Simulation summary

r2SCAN with half a core hole run on reduced-density amorphous InGaZnO4 (ρ = 4.75 g cm⁻³), O atom (neighbours Ga at 1.81 Å (which has 4 O), Zn at 1.90 Å (4 O), Zn at 1.92 Å (4 O)), defect-free, quenched sample 5, 1 eV broadening, energy scale calibrated to ZnO's measured peak (remark: such values missed their lab check; a learned potential made the glass) finished: onset of the O K-edge absorption (where the cross-section reaches 0.25 Mb) = 532.82 eV, centroid of the O K-edge absorption (over 528 to 548 eV) = 538.94 eV, peak energy of the O K-edge absorption (1st of 3 peaks) = 535.9 eV, peak energy of the O K-edge absorption (2nd of 3 peaks) = 543.3 eV, peak energy of the O K-edge absorption (3rd of 3 peaks) = 546.7 eV
r2SCAN with half a core hole run on amorphous Ga2O3, O atom (neighbours Ga at 1.84 Å (which has 4 O), Ga at 1.89 Å (4 O), Ga at 1.93 Å (4 O)), defect-free, quenched sample 7, 1 eV broadening, energy scale calibrated to ZnO's measured peak (remark: such values missed their lab check; a learned potential made the glass) finished: onset of the O K-edge absorption (where the cross-section reaches 0.25 Mb) = 533.03 eV, centroid of the O K-edge absorption (over 528 to 548 eV) = 539.40 eV, peak energy of the O K-edge absorption (1st of 3 peaks) = 534.6 eV, peak energy of the O K-edge absorption (2nd of 3 peaks) = 538.5 eV, peak energy of the O K-edge absorption (3rd of 3 peaks) = 543.8 eV
LAK with a full core hole on r2SCAN geometries run on In-Ga-O in the amorphous phase (In:Ga at. ratio 2:1), O atom (neighbours Ga at 2.00 Å (which has 6 O), In at 2.09 Å (6 O), In at 2.14 Å (6 O), In at 2.24 Å (6 O)), defect-free, quenched sample 3, 1 eV broadening, energy scale calibrated to ZnO's measured peak (remark: such values missed their lab check; a learned potential made the glass) finished: onset of the O K-edge absorption (where the cross-section reaches 0.25 Mb) = 532.04 eV, centroid of the O K-edge absorption (over 528 to 548 eV) = 538.77 eV, peak energy of the O K-edge absorption (1st of 2 peaks) = 533.7 eV, peak energy of the O K-edge absorption (2nd of 2 peaks) = 540.9 eV
LAK with a full core hole on r2SCAN geometries run on amorphous indium gallium zinc oxide with an atomic ratio of In:Ga:Zn = 3:2:1, O atom (of a hydroxyl; neighbours Ga at 1.85 Å (which has 4 O), Zn at 2.18 Å (5 O); H at 0.972 Å; 0.97 Å from the defect) at interstitial H (charge +1; as a hydroxyl; nearest metals Ga at 2.4 Å, Zn at 2.5 Å, Ga at 3.1 Å, In at 3.2 Å and Zn at 3.7 Å), 1 eV broadening, energy scale calibrated to ZnO's measured peak (remark: such values missed their lab check; a learned potential made the glass) finished: onset of the O K-edge absorption (where the cross-section reaches 0.25 Mb) = 533.43 eV, centroid of the O K-edge absorption (over 528 to 548 eV) = 538.90 eV, peak energy of the O K-edge absorption (the only peak) = 536.2 eV
r2SCAN with a full core hole run on Ga-Zn-O in the amorphous phase (Ga:Zn at. ratio 2:1), O atom (neighbours Ga at 1.84 Å (which has 4 O), Ga at 1.89 Å (3 O), Zn at 2.05 Å (4 O); 2.44 Å from the defect) at an O vacancy (charge 0; the missing O was bonded to 2 Ga and 1 Zn; nearest metals Ga at 1.4 Å, Ga at 1.7 Å, Zn at 2.1 Å, Ga at 3.5 Å and Ga at 3.8 Å), 1 eV broadening, energy scale calibrated to ZnO's measured peak (remark: such values missed their lab check; a learned potential made the glass) finished: onset of the O K-edge absorption (where the cross-section reaches 0.25 Mb) = 532.05 eV, centroid of the O K-edge absorption (over 528 to 548 eV) = 538.69 eV, peak energy of the O K-edge absorption (1st of 3 peaks) = 533.2 eV, peak energy of the O K-edge absorption (2nd of 3 peaks) = 537.2 eV, peak energy of the O K-edge absorption (3rd of 3 peaks) = 543.4 eV
r2SCAN with a full core hole run on In-Ga-O in the amorphous phase (In:Ga at. ratio 1:2), O atom (neighbours Ga at 1.85 Å (which has 4 O), Ga at 1.90 Å (3 O), Ga at 1.93 Å (4 O); 2.2 Å from the defect) at an O vacancy (charge 0; the missing O was bonded to 4 Ga; nearest metals Ga at 1.8 Å, Ga at 2.1 Å, Ga at 2.3 Å, Ga at 2.3 Å and Ga at 3.2 Å), 1 eV broadening, energy scale calibrated to ZnO's measured peak (remark: such values missed their lab check; a learned potential made the glass) finished: onset of the O K-edge absorption (where the cross-section reaches 0.25 Mb) = 532.72 eV, centroid of the O K-edge absorption (over 528 to 548 eV) = 538.69 eV, peak energy of the O K-edge absorption (1st of 2 peaks) = 534.7 eV, peak energy of the O K-edge absorption (2nd of 2 peaks) = 541.8 eV
r2SCAN with a full core hole run on amorphous In-Ga-Zn oxide (In:Ga:Zn = 2:3:1), O atom (of a hydroxyl; neighbours Ga at 1.91 Å (which has 4 O), Ga at 1.98 Å (5 O), In at 2.50 Å (6 O); H at 0.983 Å; 0.98 Å from the defect) at interstitial H (charge +1; as a hydroxyl; nearest metals Ga at 2.4 Å, Ga at 2.5 Å, Ga at 2.8 Å, Ga at 2.8 Å and In at 3.2 Å), 1 eV broadening, energy scale calibrated to ZnO's measured peak (remark: such values missed their lab check; a learned potential made the glass) finished: onset of the O K-edge absorption (where the cross-section reaches 0.25 Mb) = 534.59 eV, centroid of the O K-edge absorption (over 528 to 548 eV) = 539.86 eV, peak energy of the O K-edge absorption (1st of 2 peaks) = 537.3 eV, peak energy of the O K-edge absorption (2nd of 2 peaks) = 540.2 eV
r2SCAN with a full core hole run on amorphous indium gallium zinc oxide with an atomic ratio of In:Ga:Zn = 3:1:1, O atom (neighbours Ga at 1.84 Å (which has 4 O), Zn at 2.04 Å (5 O), Zn at 2.17 Å (4 O), In at 2.22 Å (4 O); 2.71 Å from the defect) at an O vacancy (charge 0; the missing O was bonded to 2 In and 2 Zn; nearest metals In at 1.6 Å, In at 1.8 Å, Zn at 2.3 Å, Zn at 2.5 Å and Zn at 3.2 Å), 1 eV broadening, energy scale calibrated to ZnO's measured peak (remark: such values missed their lab check; a learned potential made the glass; includes a lasting rearrangement of the glass) finished: onset of the O K-edge absorption (where the cross-section reaches 0.25 Mb) = 531.72 eV, centroid of the O K-edge absorption (over 528 to 548 eV) = 538.57 eV, peak energy of the O K-edge absorption (1st of 3 peaks) = 533.7 eV, peak energy of the O K-edge absorption (2nd of 3 peaks) = 538.9 eV, peak energy of the O K-edge absorption (3rd of 3 peaks) = 542.6 eV